Q: What does r²SCAN give for iodine-doped P6₃mc ZnO with 1.39% substitution on the oxygen sublattice (5.9×10²⁰ dopant atoms/cm³) (neutral dopants in a periodic supercell, undoped r2SCAN lattice parameters, without SOC) (remark: not checked against measurements)?
A: The E<sub>F</sub> − E<sub>CBM</sub> is 0.868 eV.

Q: What does TASK on r2SCAN geometries give for As-doped ZnO (P63mc, 2.78% of Zn sites substituted, 1.2×10²¹ cm⁻³) (neutral-dopant supercell, cell held at the pristine r2SCAN lattice, mirror-only site symmetry, spin-orbit coupling omitted) (remark: not checked against measurements; another form is close in energy, and other methods may prefer it)?
A: The E<sub>F</sub> − E<sub>C</sub> (rigid-band approximation, undoped host at the same electron concentration) is 1.139 eV and the N(E<sub>F</sub>) of the undoped host with rigid bands filled to the same electron concentration is 2e+21 per eV per cm³.

Task: estimate the TASK on r2SCAN geometries result for Ce-doped MgZnO<sub>2</sub> (Pmc2₁) with 3.12% of the Mg sites replaced by Ce (6.6×10²⁰ cm⁻³) (neutral dopants arranged periodically in an ordered alloy, fixed undoped r2SCAN cell, without spin-orbit interaction) (remark: not checked against measurements).
Answer: E<sub>F</sub> − E<sub>CBM</sub> 0.656 eV

Q: What does HSE06 on r2SCAN geometries give for ZnSe (F-43m) at a substitutional Al doping level of 6.9×10²⁰ cm⁻³ (Zn-site dopant fraction x = 3.12%) (neutral dopants in a periodic supercell, undoped r2SCAN lattice parameters, without SOC) (remark: not checked against measurements; the sampled k-points may miss some valleys)?
A: The Fermi level position above the CBM (pristine host, same electron density, compensating jellium) is 1.217 eV.